Computed values

SiO2/Si(001), O atom (bonded to 2 Si at 1.63 Å with an angle of 130°; 3.1 Å from the defect's centre; 2.9 Å into the amorphous SiO2 from the interface) at a Si dangling bond (backed by three Si, a model of the Pb1 centre) with added NH2 (charge 0; 0.6 Å into the amorphous SiO2 from the interface) in a stack by HSE (remark: one small model of the interface) -> intrinsic-atomic-orbital (IAO) charge of O (ground state) -0.93 e
lanthanum-doped HfO2/SiO2 on (001) silicon, O atom (bonded to 2 Si at 1.59 to 1.60 Å with an angle of 147°; 3.1 Å into the amorphous SiO2 from the Si/SiO2 interface at the channel's lower face) in a stack by HSE (remark: one small model of the interface) -> intrinsic-atomic-orbital (IAO) charge of O (ground state) -0.93 e
model 2 of an amorphous SiO2 film on amorphous InGaZnO4, O atom (bonded to 2 Si at 1.62 to 1.64 Å with an angle of 136°; 2.9 Å from the defect's centre; 6.3 Å into the amorphous SiO2 from the interface) at an O vacancy with added NH (charge 0; 6.3 Å into the amorphous SiO2 from the interface) in a stack by HSE (remark: one small model of the interface) -> intrinsic-atomic-orbital (IAO) charge of O (ground state) -0.91 e